First-principles data

TaNb₆Mo₂ in No. 12, (100)-oriented surface, film thickness 19.5 Å by PBEsol => work function 3.90 eV
ScTaFe4 in F-43m, neutral Ta-on-Sc antisite, 24-atom cell by PBEsol+DMFT => largest lasting moment of a d shell in the paramagnet 0.941 μB, largest instantaneous moment of a d shell 2.033 μB
Ca₄PtAu in No. 15 by r2SCAN => volume 29.0 Å³ per atom
BeCd₄Te₅ in No. 82, Zn_{Cd} center, on 1 of 12 sublattice sites by r2SCAN => lattice constant a 9.999 Å, lattice constant c 6.358 Å, mean distance from the doped site to its 4 nearest neighbours 2.675 Å, change in volume per atom -1.357 %
MnPt3Al2 in P4/mmm, Ni substituting for Pt (next to 8 Al and 4 Pt), 1 in 12 by r2SCAN => density of states within about 0.4 eV of the Fermi level 0.319 states/eV per atom, net spin moment of the cell 0.000 μB, largest spin moment on one atom 4.207 μB
SrCoTeO5 in C2/c by r²SCAN+rVV10 => largest spin moment on one atom 2.528 μB
BaSe2O5 in C2/c, sheet, 1 layer by HSE06+D3 => theoretical band gap 4.81 eV
YZrZn in No. 63, neutral Vac_{Zn} center, 36-atom simulation cell, with respect to the elemental phases by SOGGA (remark: doubtful: it includes the strain energy of another functional's geometry) => formation energy 1.52 eV